We ran DFT (r2SCAN) on Ti5Ru2C3 (R-3m) and found that its DOS within ~0.4 eV of E_F is 0.526 states/eV per atom.

We ran DFT (PBEsol) on a neutral vacancy on the In sublattice (V_In) in InZr3N (No. 63) (30 atoms/cell) and found that its DOS within ~0.4 eV of E_F is 0.646 states/eV per atom.